Calculated properties

formula; space group; functional; Debye temperature derived from elastic moduli [K]
rhombohedral NbCu3Se3Te; R3m, rhombohedral; DFT-PBEsol; 242.1